r2SCAN meta-GGA predicts that YPt3Si in #99 has an Y 4d projected DOS at the Fermi level (states/eV per Y atom) of 0.65, a Pt 5d projected DOS at the Fermi level (states/eV per Pt atom) of 0.24 and a Si 3p projected DOS at the Fermi level (states/eV per Si atom) of 0.37. r2SCAN+U gives NaCeVF6 in #163 a heat of formation of -3.55 eV per atom. r2SCAN meta-GGA gives TbPt2Si in #62 an ε2^inter(0.5 eV) of 42, an ε2^inter(0.75 eV) of 29, an ε2^inter(1 eV) of 22, an ε2^inter(1.25 eV) of 22, an ε2^inter(1.5 eV) of 21 and an ε2^inter(2 eV) of 21. r2SCAN meta-GGA gives Zr3InCN in #164 an intensity reflection coefficient at 450 nm of 50 %, an intensity reflection coefficient at 550 nm of 54 %, an intensity reflection coefficient at 633 nm of 53 % and an intensity reflection coefficient at 650 nm of 53 %. r2SCAN meta-GGA predicts that Mg2Ru5P3 in #36 has a mean atomic volume of 13.8 Å³/atom. r2SCAN+U gives Na2Fe(SO4)F3 in P21/m a b-axis electron effective mass of 42 m_0. r2SCAN meta-GGA gives Rb3PbMg2F9 in #164 a heat of formation of -3.24 eV per atom. r2SCAN meta-GGA gives MgCu6Ge2 in #123 a density of states at the Fermi energy of 0.28 per eV per atom. r2SCAN+rVV10 predicts that Pd4BiSb12 in Im-3 has a bulk modulus K of 83 GPa. r2SCAN+rVV10 shifted to the HSE06 gap predicts that TlHg2InBr4 in #1 has a theoretical E_onset − Eg of 0.17 eV, a direct-transition absorption onset at α = 10 × 10⁴ cm⁻¹ of 2.58 eV, a 589 nm absorption coefficient due to k-conserving transitions of 0.00 per μm and an ideal solar conversion efficiency of a 0.5 micron thick PV cell without phonon-assisted absorption of 13.9 %. r2SCAN+U predicts that double perovskite Ca2CrSbO6 has a chromium 3d occupation number per atom of 4.1, a Cr 3d-band center vs. VBM (occupied states) of -2.35 eV, an antimony 5s occupation number per atom of 0.6, a Sb 5s-band center vs. VBM (occupied states) of -8.76 eV, an antimony 5p occupation number per atom of 1.1 and a Sb 5p-band center vs. VBM (occupied states) of -5.59 eV. r2SCAN meta-GGA predicts that Sr5Ag2Sn in #140 has a Drude plasma frequency of 1.73 eV, an RMS Fermi velocity of 2.90 ×10⁵ m/s, a product of resistivity and mean free path of 51.7 ×10⁻¹⁶ Ω m², a plasma frequency along the direction where it is lowest of 1.71 eV, a maximum plasma frequency of 1.76 eV and an electrical resistivity times electron mean free path (ρ·λ) for transport along the best axis of 51.4 ×10⁻¹⁶ Ω m². r2SCAN meta-GGA predicts that Sc5Ni9Si7 in #174 has a bare Drude plasma energy of 1.35 eV, a lowest principal unscreened plasma frequency of 1.21 eV, an energy of the lowest plasmon mode of 17.94 eV, a percentage of solar radiation absorbed by an opaque slab of 45 %, a daylight transmittance of a 10 nm film of 25 % and a spectral width of the indefinite-permittivity range of 0.00 eV. r2SCAN meta-GGA gives Zr3Pt3Zn2Al in #38 a density of states at the Fermi energy of 0.54 per eV per atom. r2SCAN meta-GGA predicts that ZrCrMn in #74 has a density of states at the Fermi energy of 0.86 per eV per atom. r2SCAN meta-GGA predicts that Sc3InAl in #63 has a mean atomic volume of 21.7 Å³/atom. r2SCAN meta-GGA predicts that Ba2In5Al3 in P-4m2 has a heat of formation of -0.41 eV per atom. r2SCAN meta-GGA predicts that NaAuS in #68 has an energy separation ΔE to the next valence band of 0.00 eV. r2SCAN meta-GGA gives TiCuSi in #62 a mean imaginary dielectric constant ε₂ due to interband transitions at wavelengths of 800 to 2500 nm of 29. r2SCAN meta-GGA predicts that Sr2MgIrGa2 in #72 has a real part ε1 of the complex permittivity for 633 nm light of -0.03 and an ε2 at 633 nm of 18. r2SCAN meta-GGA predicts that VMnFeGe in #216 has an onset of interband transitions of 0.74 eV, a percentage of solar radiation absorbed by an opaque slab of 39 %, a daylight transmittance of a 10 nm film of 7 % and a mean imaginary dielectric constant ε₂ due to interband transitions at wavelengths of 800 to 2500 nm of 11. r2SCAN+rVV10 gives Y3HfBi5 in #193 a closest Hf–Bi contact distance of 3.00 Å, a nearest-neighbour Bi–Bi distance of 3.18 Å and a closest Y–Bi contact distance of 3.21 Å. r2SCAN meta-GGA gives Ca3PdGe3 in #63 an average Bader volume of Ca of 14.6 Å3, an average Bader volume of Pd of 26.2 Å3 and an average Bader volume of Ge of 29.1 Å3. r2SCAN meta-GGA gives LaScNi4Ga2 in #187 a nickel 3d occupation number per atom of 8.9, a normalized first moment of the occupied Ni 3d projected density of states about EF of -1.91 eV, a gallium 4s occupation number per atom of 1.3, a normalized first moment of the occupied Ga 4s projected density of states about EF of -7.19 eV, a gallium 4p occupation number per atom of 2.6 and a normalized first moment of the occupied Ga 4p projected density of states about EF of -3.08 eV.